DFT results

According to r²SCAN, an O atom (bonded to 3 In; 3.28 Å from the defect) at interstitial H (charge +1; as a hydroxyl; nearest metals Zn at 2.5 Å, Zn at 2.5 Å, In at 2.8 Å, Zn at 3.4 Å and In at 3.5 Å) in InGaZnO4 (amorphous, low density, 5.53 g/cm³) (remark: such values missed their lab check; a learned potential made the glass) has an oxygen-17 quadrupolar coupling C_Q of 3.68 MHz and an EFG asymmetry parameter η of 0.67.